Calculated properties

r2SCAN+rVV10//rev-vdW-DF2 gives SiHI₂* → SiI₂* + H* on Ru/Si-terminated RuSi(110) (CsCl-type) with 14.4 F per nm² already adsorbed (0.97 nm² surface supercell) (remark: the same calculation in rev-vdW-DF2 missed its lab check on clean surfaces' barriers; the surface itself rearranges; the layer rearranges into a lower form than its reference; an adsorbed state may be short-lived; the layer has a lower arrangement that the search missed; the search may have missed a lower arrangement of the layer; may include a further rebuilding of the surface; the layer is metastable; only an estimate, as no saddle converged) a reverse activation barrier from the separately adsorbed products of 1.34 eV.
r2SCAN+rVV10//rev-vdW-DF2 predicts that HCOOH* → HCO* + OH* on the Mo(321) surface with 2.4 (Cp) nm⁻² preadsorbed (1.67 nm² surface supercell) (remark: the same calculation in rev-vdW-DF2 missed its lab check on clean surfaces' barriers; the layer rearranges into a lower form than its reference; the layer has a lower arrangement that the search missed) has a reverse activation barrier from the separately adsorbed products of 1.90 eV.
optB88-vdW//rev-vdW-DF2 gives the reaction W(cyclo[CCHCHCHCHCH])* → W* + cyclo[CCHCHCHCHCH]* on Si-terminated tetragonal WSi2(112) precovered with 14.5 Si per nm² (1.24 nm² surface supercell) (remark: the same calculation in rev-vdW-DF2 missed its lab check on clean surfaces' barriers; an adsorbed state may be short-lived; the surface itself rearranges; the layer rearranges into a lower form than its reference; the search may have missed a lower arrangement of the layer) a reverse activation barrier from the separately adsorbed products of 0.91 eV.